Computed values

MgZn2O3 (P63mc) by DFT-r2SCAN → energy of formation -2.0 eV per atom